{"formula": "MnP-type NiSi", "sg": "Pnma", "case": "+1.6% biaxial strain in the (001) plane", "xc": "PBEsol", "remark": "doubtful: the k-mesh, or the interpolation on it, may be too coarse", "density of states N(E) averaged over approximately EF ± 0.2 eV [states/eV per atom]": 0.254}